Simulation summary

a TiWRu₂(110) slab in P4/mmm (film thickness 8.4 Å) was studied in DFT-LDA, where its average DOS within approximately ±0.2 eV of the Fermi level equals 0.910 states/eV per atom.
Within GGA-PBEsol, a two-dimensional crystal of Bi₃SbTe₆ is found to have an a-axis length of 4.316 Å, a unit cell dimension b of 7.488 Å, a mean distance to the closest neighbouring atom of 3.043 Å, a thickness d from the bottommost to the topmost atom of 7.490 Å and a mean interatomic distance between tellurium and its 3 nearest neighbouring atoms of 3.081 Å.
a fcc Cu(110) slab (film thickness 8.8 Å) was studied in GGA-PBE (remark: doubtful: it includes the strain energy of another functional's geometry), where its surface energy γ equals 1.56 J/m^2. In the lab, Cu (Fm-3m) shows a mean surface energy of 1.73 J/m².
a NaMnF₄(001) slab in P2₁/c (film thickness 8.4 Å) was studied in GGA-PBE, where its E_vac − E_VBM equals 6.59 eV.
Within GGA-PBEsol, a chalcopyrite CuInSe₂(110) slab (film thickness 8.2 Å) is found to have a mean distance to the closest neighbouring atom of 2.403 Å, a slab thickness d between the centres of the outermost atoms of 6.649 Å and a shortest interatomic contact of 2.307 Å.
a wurtzite SiC(112̄0) slab (6.2 Å film with H-terminated surfaces) was studied in PET-OMAD-S (machine-learned potential), where its excess energy per unit surface area vs. the bulk and free H₂ molecules equals -0.025 J/m^2.
Sr₄HfTiZr₂O₁₂ in P4/m was studied in r²SCAN, where its conduction-band effective mass equals 0.81 m_0.
Copper incorporated on the palladium sublattice (CuPd) in delafossite PdCoO₂ (14.3% Cu-doped) was studied in GGA-PBEsol, where its average DOS within approximately ±0.4 eV of the Fermi level equals 0.344 states/eV per atom.
PtNiGe2 in P21/m was studied in DFT-LDA, where its theoretical bandgap equals 0.00 eV.
Within GGA-PBE, a Ti₄C₃N(112̄0) slab in R3̄m (film thickness 7.6 Å) is found to have a surface energy γ of 3.38 J/m^2.
a W₃Mo₂(010) slab in Fmmm (film thickness 6.7 Å) was studied in GGA-PBEsol, where its surface energy γ equals 3.51 J/m^2.
A two-dimensional crystal of InGaSe₂ in P6₃mc (3 ML) was studied in PET-MAD-S 1.6+D3(BJ) (machine-learned potential), where its cleavage energy E_cl equals 0.30 J/m^2.
Within GGA-PBEsol, RbAg₂I₃ in Cmcm is found to have a directionally averaged hole effective mass (harmonic mean) of 0.664 m_0, an arithmetic mean of the Voigt and Reuss shear moduli of 5.95 GPa, an isotropic Young's modulus in the Voigt–Reuss–Hill (VRH) scheme of 15.45 GPa, an ω_max(Γ) of the simulation cell of 158.6 cm⁻¹, a VRH Poisson's ratio of 0.299 and a longitudinal wave velocity of the polycrystalline aggregate of 2.020 km/s.
an Al₂SeS(100) slab in Pmn2₁ (film thickness 7.5 Å) was studied in r²SCAN, where its E_vac − E_VBM equals 6.21 eV.
Within DFT-LDA, a hexagonal diamond Sn(0001) slab (7.6 Å film with H-terminated surfaces) is found to have an E_vac − E_CBM of 4.51 eV.
Within HSE06@PBE, the (100) surface of GaAlP2 in P-4m2 (5.8 Å film) is found to have an E_vac − E_VBM of 6.00 eV.
A two-dimensional crystal of AgBiCl₄ was studied in GGA-PBEsol, where its E_vac − E_VBM equals 6.23 eV.
Within PBE0@PBE, a two-dimensional crystal of α-TeI in P1̄ (2 ML) is found to have an E_vac − E_CBM of 4.18 eV.
Within GGA-PBE, CdCl₂ in R3̄m (remark: doubtful: it includes the strain energy of another functional's geometry) is found to have an E_form of -1.13 eV atom⁻¹. When it is measured, the formation enthalpy is -389 kJ/mol, or -1.34 eV/atom (C19, 298 K).
GeSiO4 in C2221 was studied in HSE06@PBE, where its theoretical largest eigenvalue gap in the neighborhood of the Fermi level equals 6.309 eV and its theoretical energy of the lowest unoccupied state relative to the highest occupied state equals 6.309 eV.
Within GGA-PBEsol, a neutral carbon antisite on the nitrogen site (CN) in Zr₄CN₃ in Pm3̄m (32-atom supercell, referenced to the pure elements) (remark: doubtful) is found to have an E_form of 2.01 eV.
Within GGA-PBEsol, N substituting for C (next to 3 Si and 1 Ta) in TaSiC2 in R3m (1 in 14) is found to have an average DOS within approximately ±0.4 eV of the Fermi level of 0.357 states/eV per atom.
Within DFT-LDA, a MgCdTe₂(110) slab in I4̄2d (film thickness 6.9 Å) (remark: doubtful: it includes the strain energy of another functional's geometry) is found to have a surface energy γ of 0.46 J/m^2.
HfZrW₂N₄O₄ in Cm was studied in GGA-PBEsol, where its E_form equals -1.78 eV atom⁻¹.